At the PBEsol level, Cd4SeS3 [P-43m] shows a crystallographic density D_x of 5.060 g/cm3, an average nearest-neighbor distance ⟨d_NN⟩ of 2.544 angstrom, an a-axis lattice constant of 5.897 angstrom, a mean separation ⟨d⟩ between sulfur and its 4 closest neighbors of 2.534 angstrom and a mean separation ⟨d⟩ between selenium and its 4 closest neighbors of 2.615 angstrom.